Calculated properties

When trigonal GeSSe3Sn (P3m1) is calculated with HSE06+D3(BJ), the computed smallest valence-to-conduction band gap at the same k-point is 1.174 eV. When orthorhombic BrIIn2S2 (Pmm2) is calculated with r2SCAN+D3(BJ) (remark: doubtful), the me* is 0.80 m_0. We ran r2SCAN0+SOC on rhombohedral AlBGa2P4 (R3m) (on the lattice of Ga2AlBAs4) and found that its computed smallest valence-to-conduction band gap at the same k-point is 2.177 eV. When tetragonal Cu2GeSiSr (I4mm) is calculated with PET-OMat-S (machine-learned potential), the volume per atom is 18.1 Å3/atom. We ran GGA-PBEsol on MgCd2ZnO4 (Imma) and found that its enthalpy of formation is -1.52 eV per atom. When tetragonal MoZn3 intermetallic (P4/mmm) is calculated with DFT-LDA, the density of electronic states g(E) within roughly 0.2 eV on either side of the Fermi level is 0.467 states/eV per atom and the average Fermi velocity is 5.236 10⁵ m/s. We ran DD-r2SCANH on Rb2KTlI4 (P2/m) (+2.4% uniaxial strain along [100], other dimensions held) and found that its computed smallest valence-to-conduction band gap at the same k-point is 5.654 eV. We ran HSE on ilmenite-type LiNbO3 (R-3) (+2% biaxial strain in the (11-20) plane) and found that its frequency of the lowest Γ-point optical mode (negative values denote imaginary frequencies) is 87.91 cm^-1. We ran HSEsol on cubic Ti3Sn intermetallic (Pm-3m) (+1% uniaxial strain along [111], other dimensions held) and found that its frequency of the lowest Γ-point optical mode (negative values denote imaginary frequencies) is 127.4 cm^-1. When monoclinic CCa2Os2Si2 (C2/m) is calculated with GGA-PBEsol, the density of electronic states g(E) within roughly 0.4 eV on either side of the Fermi level is 0.368 states/eV per atom, the Voigt–Reuss–Hill shear modulus is 64.83 GPa, the Young's modulus (Voigt–Reuss–Hill average) is 162.7 GPa, the ω_max(Γ) of the simulation cell is 932.1 cm^-1, the ν_VRH is 0.255 and the polycrystalline longitudinal elastic wave velocity vl is 5.175 km/s. We ran PBEsol+DMFT on tetragonal VRuPt2 intermetallic (P4/mmm) (on the lattice of VFePt2) and found that its computed bandgap energy is 0.00 eV. When chalcopyrite AgAlS2 (I-42d) is calculated with PET-MAD-S 1.6+D3(BJ) (machine-learned potential), the enthalpy of formation is -0.96 eV per atom. When tetragonal As2CuSb (I-42d) is calculated with r²SCAN (remark: without LO-TO splitting), the highest-frequency Γ mode without LO–TO splitting is 230 cm^-1. We ran rev-vdW-DF2 on orthorhombic W3Ta4Mo5 intermetallic (Imm2) (remark: doubtful: it includes the strain energy of another functional's geometry) and found that its mixing enthalpy with respect to Fm-3m WMo3 and Fm-3m WTa3 is -106.6 meV per atom. We ran GGA-PBEsol on tetragonal VMnGa intermetallic (I4mm) and found that its density of electronic states g(E) within roughly 0.2 eV on either side of the Fermi level is 1.047 states/eV per atom, its average Fermi velocity is 2.094 10⁵ m/s, its Voigt–Reuss–Hill shear modulus is 93.81 GPa, its Young's modulus (Voigt–Reuss–Hill average) is 243.4 GPa, its c11 is 318.1 GPa and its c12 is 154.4 GPa. When Cs3K2LiSb2 (R-3m) is calculated with PBE0, the computed smallest valence-to-conduction band gap at the same k-point is 2.361 eV. We ran EAM (force field) on orthorhombic Ta3W5 intermetallic (Cmmm) and found that its bulk modulus K is 260 GPa. When Sr2ScRuO6 (Fm-3m) is calculated with r²SCAN (remark: not the ground state), the enthalpy of formation is -2.76 eV per atom. When hexagonal SeSnTe (P6_3mc) (on the lattice of TiSeTe) is calculated with DFT-LDA, the density of electronic states g(E) within roughly 0.2 eV on either side of the Fermi level is 0.625 states/eV per atom. When monoclinic strontium titanium fluoride (SrTiF5) (C2/c) (at 4.5 GPa) is calculated with r2SCANh, the maximum spin magnetic moment on a single atom is 0.751 μ_B. When unstrained InN (wurtzite, P63mc) is measured, the hole mobility is 30 cm²/(V s) (300 K). When cubic InN (-1.6% biaxial strain in the (001) plane) is calculated with PBEsol on HSE06 bands + SOC (remark: doubtful), the directionally averaged hole mobility at 300 K is 150.1 cm² V⁻¹ s⁻¹, the average hole drift mobility in the plane of strain at 300 K is 161.4 cm² V⁻¹ s⁻¹ and the μh (300 K, perpendicular to the strained plane) is 127.3 cm² V⁻¹ s⁻¹. We ran HSE on AcLu3O6 (Cm) and found that its polycrystalline longitudinal elastic wave velocity vl is 4.530 km/s, its transverse sound velocity vt of the polycrystalline aggregate is 2.157 km/s and its Debye temperature from elastic wave velocities is 297.9 K. We ran PET-OMAD-S (machine-learned potential) on BaCuBi (P-6m2) and found that its Voigt–Reuss–Hill shear modulus is 24.46 GPa, its Young's modulus (Voigt–Reuss–Hill average) is 60.84 GPa, its c11 is 87.70 GPa, its c12 is 36.21 GPa, its c13 is 11.95 GPa and its c33 is 69.07 GPa. When Sr2AgAs (R-3m) is calculated with TPSSh, the computed smallest valence-to-conduction band gap at the same k-point is 1.003 eV.